ωB97M-V/SMD//B3LYP-D4 with no outer waters gives Bi(NH₃)₅(H₂O)₂³⁺ (aq) (distorted pentagonal bipyramidal, singlet) a lowest Wiberg bond order from Bi to ammonia of 0.33, a highest Wiberg bond order from Bi to ammonia of 0.46, a lowest Wiberg index between bismuth and an aqua ligand of 0.09 and a maximum Bi–OH₂ Wiberg bond index of 0.11.